DFT results

V4Ti8ZnLi4N17 (I4/m) | GGA-PBEsol | modulus of rigidity (G): 171 GPa | Young's modulus E: 415 GPa
Ru2CrMg (Fm-3m) | r²SCAN | modulus of rigidity (G): 97 GPa | Young's modulus E: 254 GPa
Al2MnCr3 (P4mm) | GGA-PBEsol | modulus of rigidity (G): 123 GPa | Young's modulus E: 308 GPa
AlPt3O2 (P-3m1) | r²SCAN | modulus of rigidity (G): 85 GPa | Young's modulus E: 228 GPa
Bi4In3AgMg (P-43m) | r²SCAN+rVV10 | modulus of rigidity (G): 12 GPa | Young's modulus E: 33 GPa
Nb3NiS6 (P6_322) | r²SCAN | modulus of rigidity (G): 64 GPa | Young's modulus E: 155 GPa
In5Gd3O12 (P31m) | r²SCAN | modulus of rigidity (G): 58 GPa | Young's modulus E: 154 GPa
Al9Fe6Ge (P4/nmm) | r²SCAN | modulus of rigidity (G): 107 GPa | Young's modulus E: 249 GPa
Be4CuO5 (Ama2) | r²SCAN+U | modulus of rigidity (G): 111 GPa | Young's modulus E: 285 GPa
NbMgCs2Te4 (I-42m) | r²SCAN | modulus of rigidity (G): 9 GPa | Young's modulus E: 23 GPa
antiferroelectric potassium cyanide | r²SCAN | modulus of rigidity (G): 6 GPa | Young's modulus E: 16 GPa
Cu2PtCo2 (Pmma) | r²SCAN | modulus of rigidity (G): 76 GPa | Young's modulus E: 203 GPa
B20 cobalt monogermanide | r²SCAN | modulus of rigidity (G): 84 GPa | Young's modulus E: 213 GPa
Ta6ReAu (Pm-3) | r²SCAN | modulus of rigidity (G): 112 GPa | Young's modulus E: 291 GPa
Mn2Ti3Si3 (P6_3/mcm) | r²SCAN | modulus of rigidity (G): 88 GPa | Young's modulus E: 221 GPa
Si7C (P-43m) | r²SCAN | modulus of rigidity (G): 81.9 GPa | Young's modulus E: 198 GPa
Mn2VTi3C (P4/mmm) | r²SCAN | modulus of rigidity (G): 87 GPa | Young's modulus E: 208 GPa
TaFeAcSrO6 (P2_1) | r²SCAN+U | modulus of rigidity (G): 57 GPa | Young's modulus E: 152 GPa
Be3Fe (P3m1) | r²SCAN | modulus of rigidity (G): 141 GPa | Young's modulus E: 308 GPa
CuAgO2 (C2/m) | r²SCAN | modulus of rigidity (G): 18 GPa | Young's modulus E: 49 GPa
Pd2TiTl (Fm-3m) | r²SCAN | modulus of rigidity (G): 18 GPa | Young's modulus E: 51 GPa
Fe4ZrHf (F-43m) | r²SCAN | modulus of rigidity (G): 90 GPa | Young's modulus E: 224 GPa
Y2Rh2Hg3Zn5 (Pm) | r²SCAN | modulus of rigidity (G): 46 GPa
Mg9Bi2Te6 (I2_13) | r²SCAN+rVV10 | modulus of rigidity (G): 15 GPa | Young's modulus E: 38 GPa